{"compound": "initially bare bixbyite In2O3(111), after replacing 10.1 O per nm² by S", "system": "reaction O(surface) + H2S(g) → S(surface) + H2O(g), cell area 1.78 nm²", "method": "RPA@PBEsol//r2SCAN+rVV10", "remark": "not checked against measurements; a rebuilt layer, which a real surface needn't reach", "average reaction energy from zero to this coverage [eV]": -0.59}
{"compound": "molybdenum (100) surface, bare before adsorption, with 20.2 × 10¹⁴ F atoms/cm² adsorbed", "system": "reaction HF(g) → F(surface) + 1/2 H2(g), cell area 0.79 nm²", "method": "RPBE//r2SCAN+rVV10", "remark": "r2SCAN+rVV10 missed its lab check; a rebuilt layer, which a real surface needn't reach; r2SCAN+rVV10's magnetism here may be an artefact", "average reaction energy from zero to this coverage [eV]": -0.64}
{"compound": "initially bare InP(110), after adsorbing 2.7 F per nm²", "system": "reaction HF(g) → F(surface) + 1/2 H2(g), 1.47 nm² cell", "method": "rev-vdW-DF2//r2SCAN+rVV10", "remark": "r2SCAN+rVV10 missed its lab check on metals; a rebuilt layer, which a real surface needn't reach", "average reaction energy from zero to this coverage [eV]": -0.63}
{"compound": "copper (110) surface, bare before adsorption, with 16.7 × 10¹⁴ H atoms/cm² adsorbed", "system": "reaction H(g) → H(surface), cell area 0.72 nm²", "method": "rev-vdW-DF2//r2SCAN+rVV10", "remark": "r2SCAN+rVV10 missed its lab check; a rebuilt layer, which a real surface needn't reach", "average reaction energy from zero to this coverage [eV]": -2.51}
{"compound": "initially bare m-HfO₂(-111) at an oxygen replacement density of 6.9 nm⁻², with 2 Br taking the place of each O", "system": "reaction O(surface) + 2 HBr(g) → 2 Br(surface) + H2O(g), cell area 1.31 nm²", "method": "r2SCAN+rVV10", "remark": "not checked against measurements; a rebuilt layer, which a real surface needn't reach", "average reaction energy from zero to this coverage [eV]": -0.63, "mean ΔE_rxn from 5.3 nm⁻² up to this coverage [eV]": 0.53}
{"compound": "restructured fluorinated (10-10)-oriented wurtzite ZnO surface with F, after exchanging 3.0 × 10¹⁴ O atoms/cm² for 2 F apiece", "system": "reaction O(surface) + 2 HF(g) → 2 F(surface) + H2O(g), cell area 1.34 nm²", "method": "r2SCAN+rVV10", "remark": "not checked against measurements; a rebuilt layer, which a real surface needn't reach", "average reaction energy from zero to this coverage [eV]": -1.59, "mean ΔE_rxn from 2.2 nm⁻² up to this coverage [eV]": -1.58}
{"compound": "bare buckled-dimer Ge(100), p(2×2) cell, following hydrogen adsorption to 12.5 × 10¹⁴ cm⁻²", "system": "reaction 1/2 H2(g) → H(surface), cell area 1.28 nm²", "method": "rev-vdW-DF2//r2SCAN+rVV10", "remark": "r2SCAN+rVV10 missed its lab check on metals; a rebuilt layer, which a real surface needn't reach", "average reaction energy from zero to this coverage [eV]": -0.16, "mean ΔE_rxn from 9.4 nm⁻² up to this coverage [eV]": 0.20}
{"compound": "4H-SiC(0001), with one H on each top Si atom, after adsorbing 4.1 HCl per nm²", "system": "reaction HCl(g) → HCl(surface, split or whole), cell area 0.98 nm²", "method": "rev-vdW-DF2//r2SCAN+rVV10", "remark": "r2SCAN+rVV10 missed its lab check on metals; a rebuilt layer, which a real surface needn't reach; on the hexagonally stacked one of this polytype's two terraces", "average reaction energy from zero to this coverage [eV]": -0.52, "mean ΔE_rxn from 3.1 nm⁻² up to this coverage [eV]": -0.67}